First-principles data

| crystal | space group | case | theory | result |
|---|---|---|---|---|
| Mg6Se2STe3 | P31m | - | HSE06 | calculated band gap 2.54 eV |
| (11-20) RbZnP surface | P63/mmc | t_film = 8.1 Å | r²SCAN | ionization potential 3.58 eV |